We ran DFT-PBEsol on Zn2HfO4 [#55] and found that its harmonic average of the effective mass of holes over crystal directions is 1.371 mₑ, its isotropic shear modulus μ (Hill approximation) is 59.72 GPa, its aggregate Young's modulus Y (VRH) is 160.5 GPa, its optical transition energy (median) is 7.983 eV and its Poisson's ratio (Hill) is 0.344. We ran DFT (LDA) on a (010) slab of Y3Cu4Zn2 [#12] (8.5 Å film) and found that its computed E_gap is 0.00 eV. When the point defect Sn_Si in Fe5Si [#164] (1 in 6) is calculated with GAM (remark: doubtful: it includes the strain energy of another functional's geometry), the substitution energy E_sub is 2.29 eV. When Ti3AuH3 [Pm-3n] is calculated with MS0, the average DOS within approximately ±0.4 eV of the Fermi level is 0.409 states/eV per atom.